Relaxed structures from a DFT study of these cases:
- Mo(CO)6 adsorbed on a full inhibitor layer of butylphosphonic acid (bound by BuPO3H2 → PC4H10O3* + ½ H2; 5.6 per nm²) on bare TiN(100)
- the reaction [C4H10O3P]* + Mo(CO)6 → [C4H10O3P]Mo(CO)5* + CO at a full inhibitor layer of butylphosphonic acid (bound by BuPO3H2 → PC4H10O3* + ½ H2; 5.6 per nm²) on bare TiN(100)
- the reaction Mo(CO)6 → Mo(CO)5* + CO* at a full inhibitor layer of butylphosphonic acid (bound by BuPO3H2 → PC4H10O3* + ½ H2; 5.6 per nm²) on bare TiN(100)
- Mo(CO)6 adsorbed on a full inhibitor layer of butylphosphonic acid (bound by BuPO3H2 → PC4H10O3* + ½ H2; 5.6 per nm²), less one molecule per cell, on bare TiN(100)
- the reaction [C4H10O3P]* + Mo(CO)6 → [C4H10O3P]Mo(CO)5* + CO at a full inhibitor layer of butylphosphonic acid (bound by BuPO3H2 → PC4H10O3* + ½ H2; 5.6 per nm²), less one molecule per cell, on bare TiN(100)
- the reaction Mo(CO)6 → Mo(CO)5* + CO* at a full inhibitor layer of butylphosphonic acid (bound by BuPO3H2 → PC4H10O3* + ½ H2; 5.6 per nm²), less one molecule per cell, on bare TiN(100)

They can include metastable forms and reference structures, such as a clean host or a free molecule. Learned potentials proposed many of the starting structures, and made any amorphous part.

A slab (C42H90MoN80O33P9Ti80), relaxed in r2SCAN+rVV10 with the first 80 atoms held:
335
Lattice="13.3585 0 0 0 13.3585 0 0 0 32.5" pbc="T T F"
N 0 0 6
N 6.679 0 6
Ti 4.676 0.668 6
Ti 11.355 0.668 6
N 2.672 1.336 6
N 9.351 1.336 6
Ti 0.668 2.004 6
Ti 7.347 2.004 6
N 5.343 2.672 6
N 12.023 2.672 6
Ti 3.34 3.34 6
Ti 10.019 3.34 6
N 1.336 4.008 6
N 8.015 4.008 6
Ti 6.011 4.676 6
Ti 12.691 4.676 6
N 4.008 5.343 6
N 10.687 5.343 6
Ti 2.004 6.011 6
Ti 8.683 6.011 6
N 0 6.679 6
N 6.679 6.679 6
Ti 4.676 7.347 6
Ti 11.355 7.347 6
N 2.672 8.015 6
N 9.351 8.015 6
Ti 0.668 8.683 6
Ti 7.347 8.683 6
N 5.343 9.351 6
N 12.023 9.351 6
Ti 3.34 10.019 6
Ti 10.019 10.019 6
N 1.336 10.687 6
N 8.015 10.687 6
Ti 6.011 11.355 6
Ti 12.691 11.355 6
N 4.008 12.023 6
N 10.687 12.023 6
Ti 2.004 12.691 6
Ti 8.683 12.691 6
Ti 0 0 8.112
Ti 6.679 0 8.112
N 4.676 0.668 8.112
N 11.355 0.668 8.112
Ti 2.672 1.336 8.112
Ti 9.351 1.336 8.112
N 0.668 2.004 8.112
N 7.347 2.004 8.112
Ti 5.343 2.672 8.112
Ti 12.023 2.672 8.112
N 3.34 3.34 8.112
N 10.019 3.34 8.112
Ti 1.336 4.008 8.112
Ti 8.015 4.008 8.112
N 6.011 4.676 8.112
N 12.691 4.676 8.112
Ti 4.008 5.343 8.112
Ti 10.687 5.343 8.112
N 2.004 6.011 8.112
N 8.683 6.011 8.112
Ti 0 6.679 8.112
Ti 6.679 6.679 8.112
N 4.676 7.347 8.112
N 11.355 7.347 8.112
Ti 2.672 8.015 8.112
Ti 9.351 8.015 8.112
N 0.668 8.683 8.112
N 7.347 8.683 8.112
Ti 5.343 9.351 8.112
Ti 12.023 9.351 8.112
N 3.34 10.019 8.112
N 10.019 10.019 8.112
Ti 1.336 10.687 8.112
Ti 8.015 10.687 8.112
N 6.011 11.355 8.112
N 12.691 11.355 8.112
Ti 4.008 12.023 8.112
Ti 10.687 12.023 8.112
N 2.004 12.691 8.112
N 8.683 12.691 8.112
Ti 4.676 0.675 10.235
Ti 11.354 0.661 10.225
Ti 0.667 2.008 10.232
Ti 7.352 2.006 10.225
Ti 3.337 3.335 10.226
Ti 10.019 3.34 10.224
N 8.013 4.004 10.25
Ti 6 4.659 10.223
Ti 12.685 4.672 10.226
N 4.001 5.343 10.25
N 10.69 5.344 10.247
Ti 1.995 6.015 10.238
Ti 8.694 5.985 10.211
N 6.679 6.68 10.232
Ti 11.376 7.346 10.221
Ti 4.656 7.35 10.217
N 9.351 8.015 10.233
Ti 0.679 8.683 10.227
Ti 7.334 8.711 10.215
Ti 3.349 10.023 10.239
Ti 10.027 10.037 10.213
Ti 6.014 11.352 10.224
Ti 12.694 11.359 10.229
Ti 2.007 12.688 10.227
Ti 8.678 12.687 10.229
N 0.003 0.002 10.259
N 6.679 0.001 10.258
N 2.671 1.335 10.26
N 9.352 1.334 10.26
N 5.343 2.668 10.257
N 12.021 2.669 10.259
N 1.334 4.01 10.259
N 0.003 6.679 10.26
N 2.671 8.018 10.262
N 5.34 9.351 10.254
N 12.028 9.353 10.251
N 1.34 10.687 10.26
N 8.018 10.69 10.259
N 4.012 12.026 10.263
N 10.688 12.027 10.256
Ti 6.683 6.679 12.21
Ti 9.345 8.012 12.209
N 11.36 0.649 12.287
N 4.67 0.688 12.312
N 0.656 2.022 12.308
N 7.354 1.993 12.292
N 3.343 3.329 12.297
N 10.007 3.353 12.295
N 6.003 4.7 12.305
N 12.69 4.661 12.289
Ti 3.997 5.343 12.34
Ti 10.667 5.346 12.349
N 1.995 6.03 12.326
N 8.674 6.027 12.331
N 4.69 7.326 12.287
N 11.332 7.367 12.3
N 0.676 8.667 12.291
N 7.36 8.667 12.339
Ti 12.027 9.358 12.343
N 3.345 10.033 12.329
N 10.026 9.991 12.279
N 6.023 11.334 12.286
N 12.687 11.37 12.305
N 2.014 12.675 12.291
N 8.676 12.703 12.302
Ti 6.691 0.002 12.378
Ti 13.357 0 12.364
Ti 2.678 1.342 12.383
Ti 9.346 1.341 12.37
Ti 5.351 2.683 12.363
Ti 12.024 2.672 12.384
Ti 1.328 4.016 12.36
Ti 8.021 4.022 12.371
Ti 13.353 6.684 12.386
Ti 2.684 8.019 12.37
Ti 5.367 9.34 12.38
Ti 1.348 10.686 12.379
Ti 8.009 10.667 12.401
Ti 4.012 12.024 12.369
Ti 10.687 12.018 12.384
O 2.479 1.226 14.363
O 9.536 1.415 14.445
O 11.827 2.534 14.358
O 7.872 3.944 14.354
O 3.81 5.218 14.412
O 10.806 5.398 14.405
O 13.078 6.596 14.37
O 5.269 9.158 14.381
O 12.233 9.465 14.428
O 1.172 10.558 14.366
O 8.218 10.716 14.4
O 10.506 11.861 14.354
O 6.522 13.248 14.354
O 0.195 0.095 14.453
O 5.568 2.834 14.459
O 1.5 4.135 14.46
O 2.945 8.098 14.482
O 4.228 12.14 14.459
H 11.523 8.364 15.15
P 1.298 0.831 15.232
P 10.646 2.135 15.231
P 6.648 3.651 15.197
H 5.152 5.171 15.158
P 11.831 6.247 15.167
P 4.063 8.833 15.245
P 13.341 10.175 15.226
P 9.305 11.435 15.193
P 5.336 12.883 15.23
H 8.882 0.166 15.308
H 4.966 1.638 15.289
H 0.84 2.919 15.309
H 10.153 4.211 15.315
P 2.577 4.869 15.26
H 2.269 6.987 15.301
H 3.645 10.942 15.283
H 12.92 12.264 15.313
O 11.105 7.565 15.62
O 6.012 5.015 15.663
O 4.788 0.843 15.879
O 0.732 2.13 15.911
O 10.097 3.426 15.93
O 2.037 6.195 15.889
O 3.498 10.146 15.884
O 12.779 11.469 15.909
O 8.76 12.73 15.899
H 10.049 9.428 16.147
H 0.634 8.153 16.245
H 11.303 0.124 16.264
H 7.449 1.799 16.347
H 6.031 10.91 16.316
H 1.989 12.202 16.297
H 3.227 2.888 16.376
H 12.528 4.371 16.384
H 4.792 6.874 16.386
C 11.169 1.146 16.627
C 0.493 9.171 16.617
C 9.807 10.407 16.561
C 1.839 13.228 16.642
C 7.18 2.808 16.682
C 3.087 3.924 16.694
C 12.325 5.409 16.668
C 4.627 7.911 16.681
C 5.863 11.936 16.653
H 2.827 0.274 16.876
H 12.158 1.53 16.885
H 13.286 5.852 16.943
H 5.621 8.324 16.892
H 1.483 9.556 16.877
H 10.735 10.841 16.938
H 6.846 12.35 16.887
H 8.118 3.291 16.963
H 4.075 4.314 16.957
H 7.872 9.794 17.304
H 10.354 5.139 17.536
H 9.246 0.868 17.589
H 5.269 2.331 17.597
H 11.967 8.759 17.601
H 1.165 3.668 17.666
H 2.755 7.594 17.707
C 8.793 10.246 17.69
H 3.986 11.574 17.672
H 13.311 12.895 17.655
C 11.349 5.471 17.84
C 12.942 9.186 17.847
C 10.258 1.17 17.855
C 6.238 2.742 17.881
C 2.171 4.008 17.918
C 3.748 7.99 17.928
C 4.967 11.998 17.889
C 0.951 13.265 17.887
H 8.52 11.228 18.089
H 0.839 0.941 18.228
H 10.193 2.192 18.244
H 2.085 5.052 18.239
H 11.246 6.509 18.174
H 3.616 9.039 18.217
H 12.766 10.22 18.162
H 4.807 13.045 18.169
H 6.061 3.753 18.264
H 9.646 8.406 18.394
H 7.052 0.877 18.548
H 10.94 12.6 18.507
H 12.047 3.596 18.618
H 1.722 11.404 18.628
H 2.872 2.138 18.707
H 0.427 7.385 18.665
H 4.51 6.174 18.798
C 9.362 9.381 18.809
H 5.809 10.222 18.754
C 10.784 0.238 18.941
C 6.842 1.866 18.974
C 11.839 4.605 18.995
C 0.204 8.406 19.001
C 1.548 12.42 19.006
C 2.71 3.162 19.066
C 4.339 7.215 19.101
C 5.588 11.251 19.062
O 7.624 5.744 19.203
H 10.289 9.841 19.171
H 11.772 0.584 19.263
H 7.816 2.273 19.27
H 5.327 7.627 19.345
H 1.17 8.856 19.255
H 6.557 11.704 19.305
H 2.534 12.816 19.267
H 3.697 3.537 19.36
H 12.796 4.995 19.36
H 7.483 8.696 19.649
H 9.908 4.058 19.805
H 4.985 1.28 19.931
H 8.881 13.097 19.854
H 0.803 2.743 20.007
H 11.721 7.877 20.026
C 8.405 9.186 19.974
H 13.056 11.922 20.025
C 9.859 0.133 20.144
C 10.838 4.529 20.137
H 2.464 6.815 20.113
H 3.75 10.746 20.098
C 5.953 1.713 20.197
C 12.68 8.357 20.241
C 1.785 3.143 20.274
C 7.476 5.694 20.333
C 3.438 7.262 20.327
C 4.708 11.233 20.303
C 0.675 12.358 20.251
H 8.127 10.14 20.428
H 10.592 5.531 20.498
H 9.696 1.11 20.604
H 3.266 8.293 20.647
H 12.468 9.363 20.612
H 4.491 12.247 20.648
H 5.756 2.681 20.661
H 1.635 4.151 20.67
H 0.502 13.356 20.661
H 8.857 8.567 20.753
H 6.415 1.069 20.949
H 10.273 12.829 20.909
H 11.224 3.952 20.981
H 13.157 7.798 21.049
H 1.14 11.752 21.032
H 2.193 2.53 21.08
H 5.187 10.696 21.123
H 3.869 6.724 21.171
O 4.341 4.309 22.248
C 5.384 4.774 22.259
O 8.57 2.698 22.403
C 8.099 3.738 22.389
Mo 7.255 5.612 22.384
C 6.424 7.49 22.38
O 5.972 8.538 22.394
C 9.106 6.461 22.65
O 10.124 6.944 22.836
C 7.073 5.531 24.424
O 6.973 5.487 25.56
